a mean-field microkinetic model on r²SCAN+rVV10//rev-vdW-DF2 (worse than guessing on published processes) run on thermal atomic layer deposition of Pt on Pt(111) using Pt(CH3)2(CO)2, NH3 and H2, pulsed in that order, doses: 10 Pa for 2 s then 100 Pa for 10 s then 100 Pa for 10 s, with 5 s purges (remark: this model missed its lab check; the model has no sink for the precursor's carbon, so any that stays limits growth; no sign that the precursor is stable; saturation is unsure, as dense layers rebuild the surface) finished: upper temperature limit of the ALD window (scanned from 50 to 400 °C) = 400 °C